DFT results

- SrSbF5 [Pbcm]: r²SCAN+rVV10 theoretical density 4.79 g/cm3, energy relative to competing phases -38 meV/atom, cohesive energy Ec 4.62 eV/atom
- LuIr2Ge2 [I4/mmm]: r²SCAN+rVV10 theoretical density 13.77 g/cm3, energy relative to competing phases 99 meV/atom, cohesive energy Ec 6.33 eV/atom, DOS at the Fermi level 0.32 per eV per atom
- K3Na3La4O9 [R3m]: LDA theoretical density 4.77 g/cm3
- Mn2SCl2 [P-3m1]: r²SCAN+rVV10 theoretical density 3.48 g/cm3, energy relative to competing phases 10 meV/atom, cohesive energy Ec 3.96 eV/atom
- LuPt2Si2 [P4/nmm]: r2SCAN theoretical density 12.32 g/cm3, energy relative to competing phases -20 meV/atom, cohesive energy Ec 6.07 eV/atom, DOS at the Fermi level 0.44 per eV per atom
- FeSb [Cmcm]: r2SCAN theoretical density 7.99 g/cm3, energy relative to competing phases 90 meV/atom, cohesive energy Ec 3.52 eV/atom, DOS at the Fermi level 0.51 per eV per atom; vs experiment: FeSb (hexagonal, P63/mmc): density 8.05 g/cm³ (X-ray diffraction)
- ZrSn5S12 [P2/m]: HSE06+D3 theoretical density 4.53 g/cm3, energy relative to competing phases 25 meV/atom
- La5Tl3 [I4/mcm]: PBE theoretical density 8.15 g/cm3, energy relative to competing phases -21 meV/atom, cohesive energy Ec 3.75 eV/atom, DOS at the Fermi level 1.20 per eV per atom
- K13Mg(PO4)Te6 [R-3m]: r2SCAN theoretical density 2.52 g/cm3, energy relative to competing phases 8 meV/atom, cohesive energy Ec 3.28 eV/atom
- Ba2CuO2I [Pmmn]: r2SCAN theoretical density 4.59 g/cm3, energy relative to competing phases 20 meV/atom, cohesive energy Ec 4.62 eV/atom
- TiTa2Al2C4 [R-3m]: r2SCAN theoretical density 8.12 g/cm3, cohesive energy Ec 7.01 eV/atom, DOS at the Fermi level 0.248 per eV per atom
- Y3Ni3Al3H [P-6]: r2SCAN theoretical density 5.28 g/cm3, cohesive energy Ec 4.53 eV/atom, DOS at the Fermi level 0.696 per eV per atom
- InMoN2 [P-6m2]: r2SCAN theoretical density 7.70 g/cm3, cohesive energy Ec 4.65 eV/atom, DOS at the Fermi level 0.507 per eV per atom
- LaCu [Pm-3m]: PBE theoretical density 6.84 g/cm3, energy relative to competing phases 50 meV/atom, cohesive energy Ec 4.01 eV/atom, DOS at the Fermi level 0.93 per eV per atom
- Ba8Pt3P3 [R3]: r2SCAN theoretical density 6.43 g/cm3, energy relative to competing phases 23 meV/atom, cohesive energy Ec 4.14 eV/atom, DOS at the Fermi level 0.59 per eV per atom
- Sr4CoNbO8 [Cmmm]: r²SCAN+U theoretical density 5.57 g/cm3, energy relative to competing phases -27 meV/atom